DFT results

Task: estimate the HSE06 result for Ag₆GeSO₈ in No. 141.
Answer: calculated band gap Eg 0.79 eV

Q: What does PBEsol give for a Cs₂WO₂F₄(010) slab in No. 12 (9.2 Å slab)?
A: The calculated band gap Eg is 2.26 eV.

Task: estimate the HSE06 result for a Ni₇Zn₃(010) slab in No. 12 (3.6 Å slab).
Answer: calculated band gap Eg 0.00 eV

Q: What does HSEsol give for CrCo₅Al₄ in No. 123?
A: The calculated band gap Eg is 0.00 eV.